(101) surface of α-cristobalite SiO2 with Si-CH3 groups at a coverage of 4.9 nm⁻², N atom (in N2O; bonded to N and O) of reacted N2O (turned into CH3N2O (with CH3 from the slab, on Si)), 0.61 nm⁻² coverage by PBEsol ΔSCF on r²SCAN+rVV10 geometries (remark: its lab check passed, but had no case like this; other products may be lower; less sure, as electrons probably drifted into a level that the hole pulls down) → N 1s binding energy (referenced to the vacuum level of the adsorbate-free surface, calibrated to one measured line) 406.98 eV
clean β-Si3N4(0001) slab, surface N atom (bonded to H and 2 Si; 0.4 Å below the adsorbate-free surface's top heavy atom) beside reacted SiMe3(NMe2) (split into C4H11NSi (on N and Si), H (on N) and CH3 (on Si)), 0.67 nm⁻² coverage by r²SCAN ΔSCF on r²SCAN+rVV10 geometries (remark: its lab check passed, but had no case like this; the surface is metastable, as it has a lower form; other products may be lower) → N 1s binding energy (referenced to the vacuum level of the adsorbate-free surface, calibrated to one measured line) 403.74 eV, binding energy offset of the nitrogen 1s photoemission peak from the substrate's own peak 1.11 eV, initial-state contribution to the substrate-referenced nitrogen 1s binding-energy shift 0.64 eV, N 1s core-level shift from the substrate line (final-state part only) 0.47 eV